Calculated properties

NaCa3Bi2H (Immm), (100) surface, 4.6 Å film by DFT-r2SCAN → EA 1.9 eV
NbSe2IBr (P-1), Cl substituting for I, 1 in 6 by r2SCAN+D3(BJ) → substitutional energy -0.7 eV